MnAl2 in No. 63, point defect Pb(Al) (next to 6 Al and 6 Mn), substituted fraction x = 1/24 | HSE06 (remark: not the ground state; doubtful) | substitutional energy 1.4 eV